Simulation summary

## LiScPb₂O₆ [R3, No. 146], uniaxial ε_[112̄0] = +1.6%, ε_⊥ = 0
GGA-PBEsol results
remark: doubtful
average electronic part of the relative permittivity: 6.364
long-wavelength refractive index n_∞ averaged over polarisation directions: 2.523

## LuScCu2O2Se2 [P4mm]
GGA-PBEsol results
remark: doubtful
average electronic part of the relative permittivity: 9.656
long-wavelength refractive index n_∞ averaged over polarisation directions: 3.107

## Rb₂TlInTe₂ [Pm, No. 6]
r²SCAN results
average electronic part of the relative permittivity: 6.256
long-wavelength refractive index n_∞ averaged over polarisation directions: 2.501

## ThTlInF₆ [P6̄, No. 174], +1.5% isotropic strain within the (0001) plane
GGA-PBEsol results
average electronic part of the relative permittivity: 3.493
long-wavelength refractive index n_∞ averaged over polarisation directions: 1.869

## CdZn₃S₂Se₂ [Amm2, No. 38]
GGA-PBEsol results
remark: doubtful
average electronic part of the relative permittivity: 6.897
direction-averaged lattice contribution to the thermal conductivity at 300 K: 8.187 W m⁻¹ K⁻¹
mean phonon thermal conductivity κ_ph at 300 K, excluding phonon-isotope scattering: 8.445 W m⁻¹ K⁻¹
long-wavelength refractive index n_∞ averaged over polarisation directions: 2.626

## KAuC2 [P42/mmc], +2.4% biaxial strain in the (001) plane, other dimensions held
EV93 results
average electronic part of the relative permittivity: 3.607
long-wavelength refractive index n_∞ averaged over polarisation directions: 1.899
Δn (n_e − n_o): -0.317

## InGaAlN₃ [P6₃mc, No. 186]
GGA-PBEsol results
remark: doubtful
average electronic part of the relative permittivity: 6.351
long-wavelength refractive index n_∞ averaged over polarisation directions: 2.520

## SrAg₂Se₂ [P3̄m1, No. 164]
HLE16 results
average electronic part of the relative permittivity: 5.326
long-wavelength refractive index n_∞ averaged over polarisation directions: 2.308

## NaSr₂InI₅Br [P1, No. 1]
GGA-PBEsol results
average electronic part of the relative permittivity: 3.840
long-wavelength refractive index n_∞ averaged over polarisation directions: 1.960

## AlIn₂GaO₄F₄ [Cm, No. 8]
GGA-PBEsol results
average electronic part of the relative permittivity: 3.179
long-wavelength refractive index n_∞ averaged over polarisation directions: 1.783

## InAlPAs [P3m1, No. 156], shear strain of +4.5% between the [11̄00] and [0001] directions
r²SCAN+D4 results
average electronic part of the relative permittivity: 8.933
long-wavelength refractive index n_∞ averaged over polarisation directions: 2.989

## Cs2SiH6 [Fm-3m]
GGA-PBEsol results
average electronic part of the relative permittivity: 3.346
long-wavelength refractive index n_∞ averaged over polarisation directions: 1.829
Δn (n_e − n_o): 0.000

## Cd2HgZn3Se6 [P3m1]
EV93 results
remark: doubtful
average electronic part of the relative permittivity: 7.088
long-wavelength refractive index n_∞ averaged over polarisation directions: 2.662

## BaSr₃Mg₂As₄ [Cm, No. 8]
r²SCAN results
average electronic part of the relative permittivity: 7.610
long-wavelength refractive index n_∞ averaged over polarisation directions: 2.759

## CdThF₆ [Fm3̄m, No. 225]
r²SCAN+D3(BJ) results
average electronic part of the relative permittivity: 1.973
long-wavelength refractive index n_∞ averaged over polarisation directions: 1.405
Δn (n_e − n_o): 0.000

## AuAsO₂ [P2₁/m, No. 11]
GGA-PBEsol results
average electronic part of the relative permittivity: 8.199
long-wavelength refractive index n_∞ averaged over polarisation directions: 2.863